DFT results

Formula & Case & Functional & Remark & ΔE_tot w.r.t. the rutile-type phase [meV per formula unit] \\
\hline
anatase TiO2 with 2 Pb for Ti and 2 O vacancies in 8 formula units & lowest arrangement found, stress-free & PBEsol & the same calculation in r2SCAN+rVV10 missed its lab check; the rutile cell is probably only metastable; the rutile cell is partly reconstructed; the anatase cell is probably only metastable; these methods wrongly put other TiO2 phases below rutile & -140.0 \\